Within r2SCAN+rVV10, rhombohedral Br₈Cs₃SrTl₃ (R3̄m) is found to have a shortest Sr–Br distance of 3.05 Å, a shortest Tl–Br distance of 3.32 Å and a shortest Cs–Br distance of 3.56 Å. monoclinic Sb₃Se₄ (C2/m) was studied in r2SCAN+rVV10, where its unscreened Drude plasma energy equals 2.67 eV, its lowest bare plasma energy over all polarisations equals 1.36 eV, its energy of the lowest-lying plasmon equals 17.31 eV, its solar-weighted absorptance of an optically thick sample equals 48 %, its fraction of daylight transmitted by a 10-nm-thick film equals 18 % and its spectral width of the hyperbolic regime equals 0.08 eV. Within DFT (r2SCAN), tetragonal Au₃Ga₄SbSr₂ (P4̄m2) is found to have a modulus of the antimony nuclear quadrupole coupling e²Qq/h of 308 MHz and a highest pure quadrupole resonance frequency of antimony of 92.4 MHz. Within DFT (r2SCAN), LaCu4AsP2 (P4/nmm) is found to have a La 5d projected DOS at the Fermi level (states/eV per La atom) of 0.22, a La 4f projected DOS at the Fermi level (states/eV per La atom) of 0.081, a Cu 3d projected DOS at the Fermi level (states/eV per Cu atom) of 0.061, an As 4s projected DOS at the Fermi level (states/eV per As atom) of 0.008, an As 4p projected DOS at the Fermi level (states/eV per As atom) of 0.23 and a P 3p projected DOS at the Fermi level (states/eV per P atom) of 0.12. Within r2SCAN+rVV10, CsAlP2Se3S4 (C2) is found to have a volume per atom of 26.9 Å³/atom. monoclinic Br₄LiSnTl (P2₁/m) was studied in r2SCAN+rVV10, where its volume per atom equals 29.9 Å³/atom. tetragonal IrNi₅Zn₄ (P4/mmm) was studied in DFT (r2SCAN), where its Ni 3d projected DOS at the Fermi level (states/eV per Ni atom) equals 0.59, its Ir 5d projected DOS at the Fermi level (states/eV per Ir atom) equals 1.23 and its Zn 3d projected DOS at the Fermi level (states/eV per Zn atom) equals 0.010. CoRh3As4 (Pm) was studied in DFT (r2SCAN), where its formation energy per atom equals -0.43 eV/atom. NiPd8Au2 (P-1) was studied in DFT (r2SCAN), where its occupation n_3d per Ni atom equals 8.6, its EF-referenced center of mass of the occupied Ni 3d partial DOS equals -2.42 eV, its occupation n_4d per Pd atom equals 9.3, its EF-referenced center of mass of the occupied Pd 4d partial DOS equals -2.40 eV, its occupation n_5d per Au atom equals 9.7 and its EF-referenced center of mass of the occupied Au 5d partial DOS equals -4.18 eV. Ba2MnHfO6 (Fm-3m) was studied in r2SCAN+U, where its volume per atom equals 13.1 Å³/atom. Within hybrid DFT (HSE06), BaAg2HfS4 (I222) is found to have a theoretical bandgap of 1.83 eV. Ca2Au5Si (I4mm) was studied in DFT (r2SCAN), where its reflectivity at 450 nm equals 66 %, its reflectivity at 550 nm equals 65 %, its reflectivity at 633 nm equals 64 % and its reflectivity at 650 nm equals 64 %. Hf5Mn4Zn (P4/mmm) was studied in DFT (r2SCAN), where its elastic constant C11 equals 229 GPa, its elastic constant C12 equals 60.3 GPa, its elastic constant C13 equals 86.3 GPa, its elastic constant C33 equals 138 GPa, its elastic constant C44 equals 60.5 GPa and its elastic constant C66 equals 47.7 GPa. orthorhombic Pd₃ScSn (Cmcm) was studied in DFT (r2SCAN), where its Sc 3d projected DOS at the Fermi level (states/eV per Sc atom) equals 0.64, its Pd 4d projected DOS at the Fermi level (states/eV per Pd atom) equals 0.18, its Sn 5s projected DOS at the Fermi level (states/eV per Sn atom) equals 0.049 and its Sn 5p projected DOS at the Fermi level (states/eV per Sn atom) equals 0.46. monoclinic Li₄MnO₆Pt (C2) was studied in r2SCAN+U, where its shortest Mn–O distance equals 1.91 Å, its shortest Pt–O distance equals 2.02 Å and its shortest Li–O distance equals 2.05 Å. Within r2SCAN+U, trigonal Ce₂O₆U (P3̄m1) is found to have a theoretical bandgap of 0.00 eV. Within r2SCAN+rVV10, CsAgBr2 (P4/nmm) is found to have a zz component of the Cs electric-field-gradient tensor in its principal axis system of -0.35 ×10²¹ V/m², an EFG asymmetry parameter η at the Cs site of 0.00, a modulus of the cesium nuclear quadrupole coupling e²Qq/h of 0.029 MHz, a highest pure quadrupole resonance frequency of cesium of 0.006 MHz, a zz component of the Ag electric-field-gradient tensor in its principal axis system of -2.47 ×10²¹ V/m² and an EFG asymmetry parameter η at the Ag site of 0.00. Within DFT (r2SCAN), cubic BeCd₃S₄ (P4̄3m) is found to have an occupation n_4d per Cd atom of 10, a normalized first moment of the occupied Cd 4d projected density of states about the VBM of -7.52 eV, an occupation n_3p per S atom of 5.1 and a normalized first moment of the occupied S 3p projected density of states about the VBM of -2.07 eV. Within DFT (r2SCAN), NbCrB (Pnma) is found to have a volume per atom of 11.4 Å³/atom. Within r2SCAN+rVV10, triclinic Bi₂CaF₁₂ (P1̄) is found to have a modulus of the bismuth nuclear quadrupole coupling e²Qq/h of 113 MHz and a highest pure quadrupole resonance frequency of bismuth of 18.8 MHz. Within DFT (r2SCAN), cubic Laves phase Fe₂Hf is found to have a L* of 82, a redness (a*) of -3, a yellowness (b*) of 3 and a CIE 1976 a,b chroma of 5. CaNiRhP2 (I4/mmm) was studied in DFT (r2SCAN), where its reflectivity at 450 nm equals 45 %, its reflectivity at 550 nm equals 50 %, its reflectivity at 633 nm equals 58 % and its reflectivity at 650 nm equals 59 %. Within r2SCAN shifted to the HSE06 gap + SOC, tetragonal Ac₃N₅Pa₂S₂ (I4/mmm) is found to have a n∞ of 2.60, an ε∞ of 6.75, a n at 589 nm of 2.75, an optical birefringence (λ → ∞) of 0.042, an optical birefringence at 589 nm of 0.058 and an optical absorption edge at 1 μm⁻¹ (direct transitions only) of 2.87 eV. orthorhombic AuPd₂Zr (Pmmn) was studied in DFT (r2SCAN), where its L* equals 76, its redness (a*) equals 0.00, its yellowness (b*) equals -1 and its CIE 1976 a,b chroma equals 1.